{"compound": "ordered Hf0.5Zr0.5O2", "space_group": "Pc", "system": "point defect Rh_Hf, net spin 1 μB at charge 0 and 0 μB at charge -1", "method": "HISS + one-dimensional multiphonon theory with HSE06 coupling", "remark": "the host also self-traps holes; from an extrapolated curve; other routes probably dominate; depends on where the coupling is taken; such values missed their lab check badly, and real capture can be far faster", "σ_p (direct multiphonon, 300 K, q = -1) [cm²]": 5.8e-19}
{"compound": "α-aluminum(III) oxide", "system": "(Ge_Al + Vac_O) complex, net spin 1 μB at charge 0 and 0 μB at charge -1", "method": "HISS + one-dimensional multiphonon theory with HSE06 coupling", "remark": "depends on where the coupling is taken; such values missed their lab check badly, and real capture can be far faster", "electron trapping cross-section at 300 K, direct multiphonon mechanism, trap charge 0 before capture [cm²]": 1.7e-17}
{"compound": "beta-gallium sesquioxide", "space_group": "C2/m", "system": "(Ca_Ga + Vac_Ga) complex, on the Ga site with 4 O neighbours at a mean 1.84 Å and the Ga site with 6 O neighbours at a mean 2.00 Å, net spin 2 μB at charge 0 and 1 μB at charge -1", "method": "HISS + one-dimensional multiphonon theory with HSE06 coupling", "remark": "the same atoms are lower as another defect; such values missed their lab check badly, and real capture can be far faster", "electron trapping cross-section at 300 K, direct multiphonon mechanism, trap charge 0 before capture [cm²]": 6.7e-22}
{"compound": "4H-carborundum", "space_group": "P63mc", "system": "(Al_Si + Vac_C) complex, on the hexagonal site of C and the quasi-cubic site of Si, net spin 1 μB at charge 0 and 0 μB at charge -1", "method": "r²SCAN + one-dimensional multiphonon theory with HSE06 coupling", "remark": "the spin is unsure; such values missed their lab check badly, and real capture can be far faster", "electron trapping cross-section at 300 K, direct multiphonon mechanism, trap charge 0 before capture [cm²]": 4.2e-14}
{"compound": "monoclinic hafnium(IV) oxide", "system": "(W_Hf + H_i) complex, net spin 2 μB at charge -1 and 1 μB at charge -2, in a metastable form at charge -1", "method": "HSE06 + one-dimensional multiphonon theory", "remark": "such values missed their lab check badly, and real capture can be far faster", "electron trapping cross-section at 300 K, direct multiphonon mechanism, trap charge -1 before capture [cm²]": 1.7e-18, "electron trapping cross-section at 150 K, direct multiphonon mechanism, trap charge -1 before capture [cm²]": 2.2e-19, "electron trapping cross-section at 450 K, direct multiphonon mechanism, trap charge -1 before capture [cm²]": 4.7e-18, "direct multiphonon rate coefficient for electron capture at T = 300 K into the defect with initial charge q = -1 [cm³/s]": 1.6e-11, "local Arrhenius activation energy of the electron-capture cross-section σ_n at about 300 K, trap charge -1 before capture [eV]": 0.07}